A neutral missing nitrogen atom (site 3 of 3) in tantalum tungsten nitride (TaW4N5) (P-6m2) (40-atom cell) was studied in vdW-DF-cx, where its electronic density of states near the Fermi level (within about 0.4 eV) equals 0.404 states/eV per atom.
Within optPBE-vdW, Zn5SSe2Te2 (I-4m2) (remark: doubtful: it includes the strain energy of another functional's geometry) is found to have a formation energy per atom of -0.63 eV per atom.
Within LDA, Hg substituting for Al (2-fold site) in FeAl5 (I4/mcm) (1 in 40) (remark: doubtful: it includes the strain energy of another functional's geometry) is found to have a substitution energy of 0.81 eV.
Within HSE06, cubic spinel cadmium indium oxide is found to have a calculated widest DOS gap near the Fermi level EF of 2.547 eV and a calculated gap between the highest occupied and lowest unoccupied levels of 2.547 eV.